Simulation summary

DFT (PBE) gives HfPtGe2 (space group Pmn21, No. 31) an electronic density of states near the Fermi level (within about 0.2 eV) of 0.365 states/eV per atom.
PET-OMat-S+D3(BJ) (machine-learned potential) gives a sheet of Hf3ZrS8 (space group P2/m) (1 layer) a cleavage energy of 0.41 J m-2.
DFT (PBE) gives LuAu2In (space group Fm-3m, No. 225) an electronic density of states near the Fermi level (within about 0.4 eV) of 0.387 states/eV per atom.
PBE+SOC predicts that Cs2InBiBr4Cl2 (space group I4/mmm, No. 139) (remark: doubtful: it includes the strain energy of another functional's geometry) has an energy relative to the composition-weighted average of Cs2InBiCl6 and Cs2InBiBr6 in their Fm-3m forms of 1.872 meV atom⁻¹.